tetragonal ScTiP$_2$ [P4/mmm, no. 123] | HSE06 | near-Fermi-level density of states (DOS, window half-width ≈ 0.2 eV): 0.374 states/eV per atom | avg. Fermi velocity v$_F$: 6.204 10⁵ m/s | Voigt–Reuss–Hill shear modulus: 82.28 GPa | Hill-averaged Young's modulus: 202.4 GPa | C11: 223.4 GPa | C12: 105.3 GPa
tetragonal CaScSe$_2$ [P4/mmm, no. 123], fixed CaYSe$_2$ cell | LDA | near-Fermi-level density of states (DOS, window half-width ≈ 0.2 eV): 0.439 states/eV per atom | avg. Fermi velocity v$_F$: 5.341 10⁵ m/s
orthorhombic SrPd$_2$In$_5$ [Immm, no. 71] | r2SCAN | near-Fermi-level density of states (DOS, window half-width ≈ 0.2 eV): 0.306 states/eV per atom | Voigt–Reuss–Hill shear modulus: 28.69 GPa | Hill-averaged Young's modulus: 75.11 GPa | ν$_{VRH}$: 0.309 | longitudinal wave velocity of the polycrystalline aggregate: 3.675 km/s | speed of sound (shear waves, polycrystal): 1.932 km/s
orthorhombic TiGaSi [Cmcm, no. 63], uniaxially strained by +1.6% along [010] | r2SCAN | near-Fermi-level density of states (DOS, window half-width ≈ 0.2 eV): 0.493 states/eV per atom | strain energy: 1.789 meV atom⁻¹ | σ$_{uniaxial}$ (tensile > 0): 2.361 GPa
trigonal In$_2$Ga$_2$NSb$_3$ [P3m1, no. 156] | HSE06 | near-Fermi-level density of states (DOS, window half-width ≈ 0.2 eV): 0.113 states/eV per atom
rhombohedral InCu$_2$Sn$_4$ [R$\bar{3}$m, no. 166], under biaxial strain of -1% in the (11$\bar{2}$0) plane | HSE12 | near-Fermi-level density of states (DOS, window half-width ≈ 0.2 eV): 0.314 states/eV per atom | strain energy: 1.140 meV atom⁻¹ | avg. in-plane stress (+ = tension): -0.847 GPa
tetragonal TaPd [P4/mmm, no. 123] | LDA | near-Fermi-level density of states (DOS, window half-width ≈ 0.2 eV): 0.718 states/eV per atom | avg. Fermi velocity v$_F$: 5.338 10⁵ m/s
orthorhombic AgCu$_5$ [Cmmm, no. 65] | HSE06 | near-Fermi-level density of states (DOS, window half-width ≈ 0.2 eV): 0.228 states/eV per atom
ErHAt2 [P63/mmc] | rVV10 | near-Fermi-level density of states (DOS, window half-width ≈ 0.2 eV): 1.150 states/eV per atom | spin polarization near the Fermi level: -82.20 % | highest spin moment of any atom: 2.703 Bohr magnetons
orthorhombic Au$_3$SF$_2$ [Immm, no. 71], uniaxially strained by +2.4% along [100] | rVV10 | near-Fermi-level density of states (DOS, window half-width ≈ 0.2 eV): 0.283 states/eV per atom | strain energy: 1.847 meV atom⁻¹ | σ$_{uniaxial}$ (tensile > 0): 1.475 GPa
TaMoRu3Ag3 [P-6m2], using the TaMoRu3Pt3 cell parameters | r2SCAN+D3(BJ) | near-Fermi-level density of states (DOS, window half-width ≈ 0.2 eV): 0.756 states/eV per atom
orthorhombic ScTiW [Imma, no. 74] | PBEsol | near-Fermi-level density of states (DOS, window half-width ≈ 0.2 eV): 2.033 states/eV per atom | Voigt–Reuss–Hill shear modulus: 32.61 GPa | Hill-averaged Young's modulus: 90.31 GPa | direction-averaged Drude plasma frequency: 3.839 eV | direction-averaged ρλ: 8.415 10⁻¹⁶ Ω m² | ν$_{VRH}$: 0.385